Compound & Symmetry & Theory & Formation energy of a 5 nm particle, from slabs that a learned potential relaxed and DFT didn't [eV per atom] \\
\hline
SrGeF$_{6}$ (strontium hexafluorogermanate) & #166 & r2SCAN, with faces that a learned potential relaxed and DFT didn't & -3.290 \\